Simulation summary

Within r2SCAN, the (110) surface of ZrSiO4 (I41/amd, No. 141) (d_slab = 9.4 Å) is found to have a mean NN distance of 1.715 Å, a separation of the film's two opposite outermost atomic planes of 8.889 Å and a shortest nearest-neighbor distance of 1.619 Å.
A two-dimensional (2D) nanosheet of Bi2InSbS2Te4 was studied in PBEsol0 (remark: doubtful), where its VBM depth below vacuum equals 6.00 eV.
NbP (I41md, No. 109) was studied in PET-OMat-S (machine-learned potential), where its mean atomic volume equals 16.2 Å3/atom.
The (010) surface of Ti2SiGe (C2/m, No. 12) (d_slab = 7.3 Å) was studied in LDA (remark: doubtful: it includes the strain energy of another functional's geometry), where its γ_surf equals 2.08 J m⁻².